Computed values

compound; case; functional; net Bader charge of the adsorbate [e]; ΔWF on adsorption [eV]; highest-frequency harmonic mode of the adsorbate [cm^-1]
H atom on Ru(0001) precovered with 3.1 N,N′-dimethylacetamidinate (Me-amd) groups per nm²; 1.59 nm² cell, Me-amd: N,N'-dimethylacetamidinate; rev-vdW-DF2; -0.28; -0.01; 1114
RhF(ads) on Zn-precovered Rh(111) with an Zn areal density of 11.9 × 10^14 cm⁻²; 1.01 nm² cell; rev-vdW-DF2; -0.73; 0.36; 366
H2O/Ir(111) (methylcyclopentadienyl precoverage 1.9 nm⁻²); 1.61 nm² cell; rev-vdW-DF2; -0.06; 0.27; 3630